Crystal  Symmetry  System  Theory  Remark  Result
GaAl7N8  Cm  Ca on Al's site, an ordered alloy, on the 2a site with 4 N neighbours at a mean 1.90 Å  r²SCAN with HSE06 band edges + a polaron self-interaction correction  this method missed its lab check on levels  ZPL position for electron capture by a center of charge 0 3.86 eV; Franck–Condon shift for electron capture at charge 0 0.72 eV; mean phonon energy of the q → q − 1 electron-capture transition with q = 0 75 meV; lower limit of the Huang-Rhys parameter for electron capture at q = 0 9.6; classical barrier for nonradiative electron capture in the 0 charge state 3.38 eV; emission FWHM at 300 K for electron capture in charge state 0 0.58 eV
ZrO₂ with the monoclinic P21/c crystal structure  -  clamped to the polar phase's (011) plane at -3% biaxial strain, in its own lowest orientation  r2SCAN meta-GGA  not checked against measurements  ΔE vs. polar Pca21 film -100.9 meV per formula unit
hydroxylated bixbyite In₂O₃(111) substrate with 3.4 × 10¹⁴ bridging OH groups/cm²  -  Hf atom (in Cl3Hf; bonded to 3 Cl, and to 3 O of the surface) of reacted HfCl4 (split into Cl3Hf (on In and O) and Cl (on In)), coverage 0.56 per nm²  r²SCAN+rVV10  other products may be lower  minimum bond distance r_min(Hf–Cl) 2.40 Å; largest bond length d(Hf–Cl) 2.48 Å; closest Hf–O contact distance to the surface 2.06 Å; longest Hf–O bond length to the surface 2.21 Å; vertical distance above the highest heavy atom of the adsorbate-free surface 0.6 Å
a shorted capacitor of polar (Pca21) Hf0.5Zr0.5O2 (001) between ZrN(001) electrodes  -  8 cation planes thick, ordered alloy, rock-salt ZrN strained to fit the film, abrupt single-domain model, polarization counted from cubic fluorite, polarized from bottom to top, with one O moved from the film's outermost layer into the electrode at the bottom interface, one per 53 Å², neutral cell, planes counted from the interface that the polarization points away from  r²SCAN+rVV10  not checked against measurements; the defect may be spread over several sites  average Bader charge of the cations in cation plane 1 2.55 e; average Bader charge of the cations in cation plane 2 2.64 e; average Bader charge of the cations in cation plane 3 2.67 e; average Bader charge of the cations in cation plane 4 2.67 e; average Bader charge of the cations in cation plane 5 2.67 e; average Bader charge of the cations in cation plane 6 2.67 e
gas-phase reaction InCl₂F + HCl → InCl₃ + HF  -  -  collision theory for hard spheres 5 Å across  not checked against measurements; no saddle was found, and the real rate may be far lower  log10 of the upper-bound bimolecular rate constant in cm³/(molecule·s) at 100 °C (high-pressure limit) -9.4; log10 of the upper-bound bimolecular rate constant in cm³/(molecule·s) at 200 °C (high-pressure limit) -9.3; log10 of the upper-bound bimolecular rate constant in cm³/(molecule·s) at 300 °C (high-pressure limit) -9.3; log10 of the upper-bound bimolecular rate constant in cm³/(molecule·s) at 400 °C (high-pressure limit) -9.3
layered hexagonal ZnO doped with 8.33 cat% Be, held flat  -  clamped to the wurtzite phase's (0001) plane at 0% biaxial strain, one quasi-random Zn44Be4O48 cell  r2SCAN meta-GGA  not checked against measurements  lattice parameter a 3.188 Å; lattice parameter c 4.977 Å
Ta substitutional at the S site of freestanding single-layer 2H-WS₂  -  -  HSE06 hybrid DFT  such sites, shapes and spins missed their lab check  M_tot (spin only, q = +1) 0.0 Bohr magnetons; d(Ta–W) to the nearest neighbour at q = +1 2.56 Å; q_Bader(Ta), charge state +1 1.04 e; M_tot (spin only, q = 0) 1 Bohr magnetons; d(Ta–W) to the nearest neighbour at q = 0 2.61 Å; q_Bader(Ta), charge state 0 0.94 e
PdSi  Pnma  MnP-type structure, axes b < a < c, in shear on (101) along [010], other stresses relaxed  r2SCAN meta-GGA  -  relative change in shear-plane spacing at 1.4% shear strain 0.0 %; relative change in shear-plane spacing at 3.5% shear strain 0.1 %; relative change in shear-plane spacing at 7% shear strain 0.2 %; relative change in shear-plane spacing at 10.5% shear strain 0.5 %; relative change in shear-plane spacing at 12.2% shear strain 1.1 %; relative change in shear-plane spacing at 14% shear strain 1.9 %
reaction SiH2Cl2* → SiHCl2* + H* on Si-terminated IrSi(011) (axes b < a < c) precovered with 4.4 PF3 per nm²  -  1.57 nm² cell  r²SCAN+rVV10//rev-vdW-DF2  the same calculation in rev-vdW-DF2 missed its lab check on clean surfaces' barriers  activation energy (Ea) relative to the adsorbed reactant state 0.39 eV; reverse activation energy relative to the separately adsorbed products 1.01 eV; saddle-point energy with respect to the gaseous reactant 0.02 eV; change in apparent activation energy relative to the clean surface, both measured from the gas phase 0.53 eV
the gas-phase dissociation BMe3(SMe2) → BMe2(SMe2) + CH3  -  -  PBE0-D3(BJ)//ωB97X-D3(BJ)  not checked against measurements  dissociation energy at 0 K 3.59 eV
(101) face of α-cristobalite SiO₂ carrying 4.9 NH₂ per nm²  -  etch step (*O)3Si(NH2) + HCl(g) → (*O)2SiCl(NH2) + *OH (HCl breaking the Si-O back bond), 1.63 nm² cell  HSE06-D3(BJ)//r²SCAN+rVV10 with a ωB97M-V cluster correction  not checked against measurements; a proton is already shared or passed in the adsorbed state; the surface is metastable, as it has a lower form  adsorption energy of the pre-reaction complex (negative if exothermic) -0.64 eV
α-Ge  -  Coᵢ, charge +1, 2 unpaired electrons, no free-carrier scattering, 1e20 defects/cm³  PBEsol (partly with r²SCAN force constants) + T-matrix and Boltzmann transport  the same calculation in r2SCAN missed its lab check on dopants that give free carriers; leaves out scattering by the defect's spin or reorientation; the host's gap nearly or wholly closes in this functional; sensitive to a small gap between the defect's levels  lattice contribution to the thermal conductivity at 200 K 48.9 W/m-K; lattice contribution to the thermal conductivity at 400 K 25.8 W/m-K; lattice contribution to the thermal conductivity at 600 K 17.3 W/m-K
Ru(cymene)(chd) adsorbed on Ru(0001) precovered with 5.0 O per nm²  -  1.59 nm² cell, chd: 1,3-cyclohexadiene, cymene: p-cymene  rev-vdW-DF2  this method missed its lab check on clean surfaces  chemisorption or physisorption energy (negative if bound) -1.48 eV; ΔE_ads relative to the clean surface (positive = weaker adsorption) 0.35 eV
free-standing wurtzite (P6_3mc) ZnO(0001) slab with 6 cation layers  -  2×2 cell, with 1 × (Cl⁻ added on the positive face and H⁺ added on the negative face) per 36 Å² cell  r²SCAN+rVV10  not checked against measurements  ⟨dM–Cl⟩ for μ_2-Cl at the positive polar surface 2.43 Å; average net atomic charge (Bader) of chlorine with 2 cation neighbors at the polarization's positive face -0.66 e; ⟨dM–O⟩ for μ_4-O at the positive polar surface 1.97 Å; average net atomic charge (Bader) of oxygen with 4 cation neighbors at the polarization's positive face -1.26 e
bilayer of GaSe-type Ga2SSe (S-Ga-Ga-Se from the bottom) on SnS2 in AbC BaaB stacking  -  sites lettered from the bottom, anions in capitals, strained to a common lattice  rev-vdW-DF2  not checked against measurements  Δφ (electrostatic potential in vacuum, above minus below) 278.4 mV; interlayer shear mode of rigid layers 16.8 1/cm; layer-breathing mode (LBM) frequency for rigid layers 29.1 1/cm
4H-SiC  P6₃mc, #186  Sc_Si-Cl_C associate, 4H polytype, charge -1, spin 1/2, on the hexagonal site of C and the quasi-cubic site of Si, about C1 symmetry, nucleus: Sc with 3 C at 2.06 to 2.14 Å and 1 Cl at 2.33 Å, part of the defect, 3.7 Å from the atom with the most spin  HSE06 hybrid DFT  transition-metal guests' couplings missed their lab check  isotropic ⁴⁵Sc hyperfine coupling constant A_iso -0.48 MHz; (A∥ − a_iso)/2 for the ⁴⁵Sc nucleus 0.62 MHz
Cu  Fm-3m, #225  I adatom on the (100) surface, unreconstructed, with the step along [011], on the vicinal (9 -1 1) surface with terraces 11.4 Å wide, one I per 7.6 Å of step, with I at the step, bonded to 2 Cu of the terrace, 1 Cu of the step's edge and 2 Cu of the step's foot  DFT (PBEsol)  not checked against measurements  E − E(most stable terrace site) 0.13 eV
Ir(acac)3* ⟶ Ir(CH₃C(O)CC(CH₃)O)(acac)2* + H* over Ir(211) at an acac precoverage of 1.1 nm⁻²  -  1.82 nm² cell, acac: acetylacetonate  harmonic transition-state theory on rev-vdW-DF2  this method missed its lab check on clean surfaces' barriers; any barrier to entering the layer is left out; may be too fast, as any rise to the separated fragments isn't counted  log10(reaction probability per collision from the gas) at 300 °C, site blocking by the layer ignored 0.0
vitreous Ta₃N₅  -  reaction Ta-N + CH3OH → Ta-OCH3 + H-N of one molecule with one Ta-N bond, lowest found in a search over such bonds  r²SCAN+rVV10  this method missed its lab check on reaction energies; a learned potential made the glass; the search is unsure in glasses with a metal; the attacked bond doesn't fully break  reaction energy ΔE referenced to the isolated molecule and the bare glass, negative if favorable -0.11 eV
HfF4(-111)  -  ligand transfer F* + HCl → Cl* + HF, which hands Cl to a top Hf atom (originally bonded to 6 F), 1.78 nm² cell  HSE06-D3(BJ)//r²SCAN+rVV10  r2SCAN+rVV10 missed its lab check on barriers; a more strongly bound state lies off this path; the barrier may be largely the molecule's release from another site  effective barrier including desorption, defined as the largest rise from any state to a later state 0.55 eV
ZnF₂(110) with an extra ZnF₂ formula unit  -  ligand transfer F* + Sn(acac)2 → acac* + SnF(acac), which hands acac to the added Zn atom (originally bonded to 5 F), 1.65 nm² cell  RPBE//r²SCAN+rVV10  r2SCAN+rVV10 missed its lab check on barriers; a higher saddle may lie on the way; a lower path may exist; the saddle covers only a later part of the step; the saddle covers only part of the step  activation energy of the reverse reaction, measured from an intermediate 0.71 eV
a-InGaZnO₄ (6.9 OH/nm²)  -  band of the Ga-O stretch of OH bonded to Ga (one mode per cell) at the reacting site before the step O-SiH2(NEt2)* + H2O → O-SiH2(OH)* + HNEt2 (earlier: SiH2(NEt2)2 binds at O-H and loses NEt2 as HNEt2), 1.2 nm² cell  rev-vdW-DF2  one small patch, and a learned potential made the glass  ⟨d⟩ of the stretching bonds 1.841 Å
interstitial H in amorphous In-Ga-Zn oxide (In:Ga:Zn = 1:1:2)  -  mean over sites  r²SCAN + transition-state theory  a learned potential made the glass; not checked against measurements; leaves out hops that are too fast for the theory, which lowers the mean  order of magnitude (log10) of the per-second rate at which the proton moves to another O by its lowest-barrier hop at 400 °C, charge state +1 8.3
amorphous-phase Ga₂O₃  -  H atom (neighbours Ga at 1.55 Å (which has 4 O); nearest O at 2.52 and 2.56 Å) at an O vacancy with one H 3.0 Å away (charge 0; as H on metal; the missing O was bonded to 3 Ga; the metals nearest to the vacant site are Ga at 1.2 Å, Ga at 1.8 Å, Ga at 2.5 Å, Ga at 3.1 Å and Ga at 3.2 Å)  LAK on r²SCAN geometries  a learned potential made the glass; this form is never the stable one in HSE06  s-orbital spin population in the atom's PAW sphere 0.004 electrons
amorphous In-Ga-Zn oxide (In:Ga:Zn = 10:1:1)  -  In atom (neighbours O at 2.19, 2.23, 2.23, 2.29 and 2.42 Å; H at 1.78 Å; nearest metal Zn at 2.94 Å; 1.78 Å from the defect) at an O vacancy holding one H (charge -1; as H on metal; the missing O was bonded to 4 In; nearest metals In at 1.7 Å, In at 1.9 Å, In at 2.6 Å, In at 2.6 Å and In at 4.0 Å)  r2SCAN meta-GGA  not checked against measurements; a learned potential made the glass; it may ionize in a larger cell; metals trap two of the electrons, and in HSE06 such forms are almost never as stable as charge +1; without the cell's charged background, about 0.2 eV higher per unit of positive charge; with the core hole its sign may differ  In 1s XPS binding energy shift (initial-state approximation) referenced to the mean of all In sites in the defect-free film 0.18 eV; change in the atom's initial-state In 1s binding energy on introducing the defect -0.57 eV
MgAl₂O₄  Fd-3m, #227  spinel structure, in tension along [111], other stresses relaxed  RPBE  not checked against measurements  critical engineering strain εc at peak tensile stress 17.5 %
monoclinic HfO₂  -  V_O-Nb_Hf associate, charge +1, on the O site with 4 Hf at 2.14 to 2.25 Å, atom: Hf with 6 O at 2.04 to 2.20 Å, 2.2 Å from the defect  r2SCAN meta-GGA  the vacancy's electrons may be shared out unevenly  ground-state partial charge on hafnium from Bader analysis 2.49 e; change in Hf Bader charge relative to the perfect crystal -0.16 e
β-Si₃N₄(0001) with respective NH₂ and NH surface densities of 6.0 and 6.0 nm⁻²  -  reaction N-SiH(NH2)(NMe2)* + NH3 → N-SiH(NH2)2* + HNMe2 (co-reactant's ligand exchange; following N-H* + SiH(NMe2)3 → N-SiH(NMe2)2* + HNMe2 and then N-SiH(NMe2)2* + NH3 → N-SiH(NH2)(NMe2)* + HNMe2; the grafted Si is bonded to one NH of the surface), 1.50 nm² cell  transition-state theory on r²SCAN+rVV10  this method missed its lab check on barriers  decadic logarithm of the rate of passage over the barrier (s⁻¹ per empty site) starting from gas at 1 Torr and 100 °C -11.6; decadic logarithm of the rate of passage over the barrier (s⁻¹ per empty site) starting from gas at 1 Torr and 200 °C -8.8; decadic logarithm of the rate of passage over the barrier (s⁻¹ per empty site) starting from gas at 1 Torr and 300 °C -7.0; decadic logarithm of the rate of passage over the barrier (s⁻¹ per empty site) starting from gas at 1 Torr and 400 °C -5.7; base-10 logarithm of the forward reaction rate constant (s⁻¹) from the adsorbed complex at 100 °C -6.4; base-10 logarithm of the forward reaction rate constant (s⁻¹) from the adsorbed complex at 200 °C -2.7
MFM capacitor at V = 0 (film: Pca21 Hf₀.₅Zr₀.₅O₂ (111), both electrodes: Ru (0001))  -  6 cation planes thick, ordered alloy, hcp Ru strained to fit the film, abrupt single-domain model, polarization counted from cubic fluorite, with Ta in place of the metal of the electrode's first plane at its top interface, at the top electrode  r²SCAN+rVV10  this method missed its lab check; an electrode reconstructed; includes any change in the interface's bonding  ΔφBn on switching P from pointing toward the electrode to pointing away from it 0.06 eV; effective interfacial screening length 0.008 Å
GaN/Si₃N₄ heterostructure formed on the polar surfaces of GaN  -  Ga atom (bonded to 4 N at 1.94 to 1.97 Å; 3.6 Å from the defect's centre; 4.0 Å into the GaN from the interface at the N face (000-1) of GaN) at interstitial H (charge +1; 5.2 Å into the GaN from the interface at the N face (000-1) of GaN) in a stack  HSE06 ΔSCF  atoms' shifts narrowly missed their lab check; one small model of the interface  EB(Ga 2p, with defect) − EB(Ga 2p, same atom without defect) 0.40 eV
tetragonal SrTiO3  I4/mcm  Hg on Ti's site, net spin 0 μB at charge 0 and 1 μB at charge -1, in a metastable form at charge 0  DD-r²SCAN + one-dimensional multiphonon theory with HSE06 coupling  one charge is never the lowest (negative U); depends on the cell's size; may include a distortion of the host itself; other routes probably dominate; such values missed their lab check badly, and real capture can be far faster  σp(T = 300 K) for direct multiphonon capture of a hole at a defect of charge -1 6.8e-15 cm²
C  Fd-3m  Cr on C's site, charge 0, spin 1, about Td symmetry, nucleus: C with 4 C at 1.54 to 1.56 Å, 2.96 Å from the atom with the most spin, mean of 12 alike  r²SCAN on HSE06 geometries  in a test radical the isotropic part was over 25% off the all-electron value  isotropic ¹³C hyperfine coupling constant -0.96 MHz; b(¹³C) (where A∥ = a + 2b) 0.79 MHz